Mo2Te3Se [P-6m2] / r2SCAN+rVV10 shifted to the HSE06 gap / ordinary-ray index of refraction at a wavelength of 589 nm: 5.51 / RI at 589 nm (along c): 4.09
BaSrCa [Fmm2] / DFT-r2SCAN / g(EF): 1.20 per eV per atom
YZrB4 [P6/mmm, no. 191] / DFT-r2SCAN / mean atoms-in-molecules (AIM) charge on Y: 1.53 e / mean atoms-in-molecules (AIM) charge on Zr: 1.73 e / mean atoms-in-molecules (AIM) charge on B: -0.82 e
Sc4As3Te [P63/mmc] / DFT-r2SCAN / bare conduction-electron plasma energy Ep: 2.58 eV / minimum unscreened plasma energy over polarizations: 0.58 eV / lowest volume plasmon energy Ep: 17.15 eV / interband transition threshold: 0.37 eV / solar absorptance at zero transmittance: 60 % / VLT (10 nm film): 37 %